Within optB88-vdW//rev-vdW-DF2, the dissociation of adsorbed SiO into adsorbed O and Si on Rh(211) (remark: not checked against measurements) is found to have a reaction energy (each species adsorbed separately) of 0.29 eV.
Within HSE06, m-phase Hf0.5Zr0.5O2 (P21/c) containing gadolinium at 6.25% and tantalum at 6.25% of all cations (zero stress, one Hf14Zr14Gd2Ta2O64 special quasirandom structure (SQS)) (remark: not checked against measurements) is found to have a mean optical permittivity of 4.41.
H_i in monoclinic hafnium dioxide (#14) (charge state -1, free-carrier scattering neglected, defect concentration 1 × 10²⁰ cm⁻³, directionally averaged) was studied in HSE06 (partly with r2SCAN force constants) + T-matrix and Boltzmann transport (remark: the same calculation in r2SCAN missed its lab check on dopants that give free carriers; the defect's scattering is probably a little low; the host's anharmonic force constants fit less well than usual), where its lattice thermal conductivity at 300 K (free paths limited by boundaries to 20 nm) equals 4.89 W/(m K), its lattice thermal conductivity at 300 K (free paths limited by boundaries to 100 nm) equals 7.33 W/(m K) and its lattice thermal conductivity at 300 K (free paths limited by boundaries to 1000 nm) equals 10.1 W/(m K).
Within HSE06 on r2SCAN geometries, an O atom (bonded to 1 In, 1 Ga and 1 Zn; 3.31 Å from the defect) at an O vacancy holding one H (charge +1; as H on metal; the missing O was bonded to 1 In, 1 Ga and 2 Zn; nearest metals Zn at 2.0 Å, Zn at 2.0 Å, Ga at 2.2 Å, In at 2.9 Å and Zn at 3.1 Å) in non-crystalline In–Ga–Zn oxide with [In]:[Ga]:[Zn] = 2:1:2 (remark: such values missed their lab check; a learned potential made the glass; includes a lasting rearrangement of the glass; the sign means little, as η is near 1) is found to have a quadrupole coupling C_Q of ¹⁷O of 4.37 MHz.